First-principles data

According to SCAN+rVV10, HfTa4CN4 (space group R3m) (remark: doubtful: it includes the strain energy of another functional's geometry) has a formation energy of -1.13 eV atom⁻¹. According to DFT-PBEsol, MnFe4Co2Pd (space group P42/mmc, #131) has a formation energy of 0.12 eV atom⁻¹. At the DFT-HSE06 level, CaMg5ZnCu (space group C2/m, #12) (remark: doubtful: it includes the strain energy of another functional's geometry) shows a formation energy of -0.07 eV atom⁻¹. At the DFT-HSE06 level, BaMg2LaCo (space group P4/mmm) (remark: doubtful: it includes the strain energy of another functional's geometry) shows a formation energy of 0.04 eV atom⁻¹. According to DFT-HSE06, NbIrSi (space group F-43m, #216) has a formation energy of -0.93 eV atom⁻¹. According to DFT-PBEsol, Ir5Ni2Ge4 (space group P3m1, #156) has a formation energy of -0.12 eV atom⁻¹. According to DFT-HSE06, W3S2 (space group I4/mmm, #139) (remark: doubtful: it includes the strain energy of another functional's geometry) has a formation energy of 0.04 eV atom⁻¹. At the DFT-PBEsol level, ZnPbHg4S2Se4 (space group Cm, #8) shows a formation energy of -0.28 eV atom⁻¹. According to rev-vdW-DF2, Al2Te5 (space group C2/c, #15) (remark: doubtful: it includes the strain energy of another functional's geometry) has a formation energy of -0.31 eV atom⁻¹. According to PET-OMat-S (machine-learned potential), Ti2PdAg (space group Fm-3m, #225) has a formation energy of -0.15 eV atom⁻¹. According to DFT-r2SCAN, BaPd4O8 (space group R-3m, #166) has a formation energy of -0.84 eV atom⁻¹. At the BLYP level, HfSe2 (space group Pca21, #29) (remark: doubtful: it includes the strain energy of another functional's geometry) shows a formation energy of -1.17 eV atom⁻¹.